First-principles data

hafnium dioxide (No. 29), Al_Hf-Ta_Hf complex, charge +1, spin 1/2, about C1 symmetry, nucleus: Hf with 7 O at 2.04 to 2.26 Å, 3.68 Å from the atom with the most spin; PBEsol on HSE06 geometries (remark: the electron may be partly the host's own); site spin magnetisation (Voronoi-cell integration) -0.001 electrons